Calculated properties

[RPBE] Fe (Im-3m), Cl trapped at a vacancy, ferromagnetic, Cl next to 14 Fe: closest Cl-Fe contact = 2.52 Å, Cl–vacancy distance (vacancy on the nearest ideal Fe site) = 0.00 Å